First-principles data

With DFT-r2SCAN, we obtain for a CH3-treated Si dangling bond (O3 back-bonded) near the SiO2/4H-SiC interface on the polar faces (depth 4.6 Å in a-SiO2 from interface 1, on Si-face 4H-SiC (0001)) (remark: one site in one model; shallow levels aren't counted; a lower structure may be missing) a stable charge across the gap of 4H-SiC of 0.00 e.

Calculations on interstitial O near the a-SiO2/a-InGaZnO4 interface (model 2) (host: amorphous InGaZnO4, depth from interface 2: 4.0 Å, coordination at charge +1: 2 In + 1 Zn, at charge -2: 2 In + 1 Zn) with TASK (remark: one site in one model; shallow levels aren't counted; the defect moves or rebonds away from this site) yield a stable charge with the Fermi level at the VBM of amorphous InGaZnO4 of 1 e and a stable charge with the Fermi level at the CBM of amorphous InGaZnO4 of -2 e.

With transition-state theory with Eckart tunneling on PBE0-D3(BJ)//ωB97X-D3(BJ), we obtain for gas-phase ligand exchange between Ta(CH3)3Cl2 and SiCl(CH3)3 to form Ta(CH3)2Cl3 and Si(CH3)4 (remark: not checked against measurements) a log10 of the rate constant in cm³ molecule⁻¹ s⁻¹ (100 °C, high-pressure limit) of -39.4, a log10 of the rate constant in cm³ molecule⁻¹ s⁻¹ (200 °C, high-pressure limit) of -34.4, a log10 of the rate constant in cm³ molecule⁻¹ s⁻¹ (300 °C, high-pressure limit) of -31.2 and a log10 of the rate constant in cm³ molecule⁻¹ s⁻¹ (400 °C, high-pressure limit) of -28.8.

With PBEsol on rescaled r²SCAN geometries, we obtain for a free-standing [110] NW (diameter 1.84 nm) of TiN (Fm-3m, cubic) (84 atoms per unit cell, composition Ti42N42) (remark: this method missed its lab check on elements' work functions) a work function of 4.14 eV.

With HSE06-D3(BJ)//r²SCAN+rVV10, we obtain for the etch step (*Ge)GeCl3 → *GeCl + GeCl2(g) (GeCl2 leaving; once the site has reacted with 2 HCl) on H-terminated Ge(100)-(2×1) (one H per dimer atom) (1.28 nm² surface cell) (remark: not checked against measurements; may include the relief of strain in an etched pit) a reaction energy (to the adsorbed products, before desorption) of 0.57 eV.

With RPBE-D3//r²SCAN+rVV10, we obtain for SiMe3Cl adsorbed on β-Si3N4(10-10) with 4.5 NH2 and 4.5 NH per nm² (coverage 0.76 per nm², intact) (remark: not checked against measurements) an adsorption energy (negative if bound) of -0.67 eV.

Calculations on a vacancy–H defect pair (V(O)–H(i)) in HfZrO4 (Pc, monoclinic) (O site, 2 Hf + 1 Zr neighbours at a mean 2.11 Å, net moment 0 μB at charge +3 and 1 μB at charge +2) with DFT-r2SCAN (remark: one charge is never the lowest (negative U); the pair isn't bound at some charges; from an extrapolated curve; such barriers missed their lab check, and real ones can be far lower) yield a classical capture barrier from the configuration-coordinate curves (electron capture at charge +3) of 0.07 eV.

Calculations on Mg+Hf co-substituted Al0.75Sc0.25N in the zinc blende structure (cation site fractions: Mg 8.33%, Hf 8.33%) (relaxed lattice parameters and positions (zero stress), one Al28Sc12Hf4Mg4N48 SQS, no configurational averaging) with DFT-PBEsol (remark: not checked against measurements) yield an energy relative to the wurtzite phase of 112.6 meV per formula unit.

With DFT-r2SCAN, we obtain for F_O in amorphous In-Ga-Zn-O (In:Ga:Zn = 10:1:1) (O site originally coordinated by Ga (1.87 Å) and two In (2.19 and 2.31 Å)) (remark: a learned potential made the glass; not checked against measurements; one site in one model) a Fermi level, counted upwards from the conduction band minimum, at which the ion takes two electrons and parts into a neutral O vacancy and a distant ion (charge +1) of 1.31 eV.

With HSE06 on r²SCAN geometries, we obtain for an In atom (bonded to 6 O; to 5 O without the defect; 3.80 Å from the defect) at an O vacancy (charge +2; the missing O was bonded to 1 In, 1 Ga and 1 Zn; nearest metals Zn at 1.7 Å, Ga at 1.9 Å, In at 2.3 Å, Ga at 3.5 Å and Ga at 3.8 Å) in amorphous In-Ga-Zn oxide (In:Ga:Zn = 2:3:1) (remark: such values missed their lab check, which had only other elements; a learned potential made the glass) a quadrupole coupling C_Q of ¹¹⁵In of -154 MHz.

With B3LYP-D4/C-PCM, we obtain for the first transition state in the aqueous cleavage of the Ge-Si bond of Ge(OH)F2-SiH3 (a cluster model of SiGe) by water (3 further explicit waters, in pure water, associative path; at this point: Ge-O forms and H transfer) a Ge-Si distance (bond to the leaving group) of 2.395 Å, a magnitude of the imaginary frequency of 58 cm-1, a Ge-O distance (forming bond) of 2.090 Å and an angle between the forming bond and the bond to the leaving group of 99 degrees.

With HISS, we obtain for interstitial O near the interface of amorphous HfO2 on amorphous InGaZnO4 (0.8 Å into the amorphous HfO2 from interface 2, bonded to 1 Hf + 1 In + 1 O at charge 0, bonded to 3 Hf + 1 In at charge -2) (remark: one site in one model; shallow levels aren't counted) a stable charge with the Fermi level at the VBM of amorphous InGaZnO4 of 0.00 e and a stable charge with the Fermi level at the CBM of amorphous InGaZnO4 of -2 e.

With r²SCAN+rVV10, we obtain for (V_O + H) near the interface of monolayer MoS2 with an overlying amorphous SiO2 film (at a depth of 1.8 Å in amorphous SiO2 from interface 1) (remark: one site in one model; one charge is only metastable; includes a wider rearrangement of the stack; the same calculation in HSE06 missed its lab check) a transition level above valence band of monolayer MoS2 (0/-1) of 2.13 eV.

With HSE06 ΔSCF, we obtain for an O atom (bonded to 2 Al at 1.75 to 1.76 Å and 1 Ga at 1.94 Å; 3.9 Å from the defect's centre; 1.2 Å into the amorphous Al2O3 from the interface) at an O vacancy with 2 N in place of 2 O beside it (charge +2; 0.8 Å into the amorphous InGaZnO4 from the interface) in a stack of a-Al2O3/a-InGaZnO4 stack (remark: atoms' shifts narrowly missed their lab check; one small model of the interface; includes a wider rearrangement of the stack) a core-level O 1s binding-energy shift (relative to the same atom without the defect) of 1.18 eV.

With harmonic transition-state theory on RPBE//rev-vdW-DF2, we obtain for H2* → 2 H* over amidinate-covered Ru(0001) at a Me-amd density of 3.1 nm⁻² (1.59 nm² cell, Me-amd: N,N'-dimethylacetamidinate) (remark: no saddle was found on the path) a log10 of the backward rate constant in s⁻¹ (300 °C, per site at unit coverages) of 6.3 and a log10 of the reaction probability per collision from the gas (300 °C, if the layer doesn't block it) of -2.3.

Calculations on HCl* → Cl* + H* on Cl-precovered Rh(211) (5.6 Cl atoms/nm²) (surface cell area 1.07 nm²) with RPBE//rev-vdW-DF2 (remark: any barrier to entering the layer is left out) yield an energy of the transition state relative to the gas-phase reactant of 0.34 eV.